At the PBEsol on HSE06 geometries level, the N_i-O_i associate in 4H-CSi (P6_3mc) (4H polytype, charge +2, spin 1/2, about Cs symmetry, nucleus: Si with 4 C at 1.86 to 1.97 Å, 2.81 Å from the atom with the most spin, mean of 2 alike) shows a local spin population from Voronoi analysis of 0.038 electrons.
At the DD-PBE0 on HSE06 geometries level, a Fe_Si center in diamond cubic Si (Fd-3m) (charge 0, spin 2, about Cs symmetry, nucleus: Si with 4 Si at 2.34 to 2.36 Å, 3.92 Å from the atom with the most spin, mean of 3 alike) shows a local spin population from Voronoi analysis of 0.028 electrons.
At the r²SCAN on HSE06 geometries level, the C_Si-Va_Si associate in zincblende GeSi (an ordered alloy, charge +1, spin 1/2, about Cs symmetry, nucleus: Ge with 1 C at 2.07 Å and 2 Si at 2.47 Å, with the most spin) (remark: sensitive to the k-mesh) shows a local spin population from Voronoi analysis of 0.370 electrons.
According to HSE, a Pt_Si center in β-N4Si3 (P6_3/m) (charge +1, spin 1/2, about Cs symmetry, nucleus: Si with 4 N at 1.72 to 1.73 Å, 3.15 Å from the atom with the most spin, mean of 2 alike) has a local spin population from Voronoi analysis of 0.007 electrons, a N_s↑ − N_s↓ in the atom's PAW sphere of 0.001 electrons, a p-projected spin magnetization within the atom's PAW sphere of 0.002 electrons and a d-projected spin magnetization within the atom's PAW sphere of 0.004 electrons.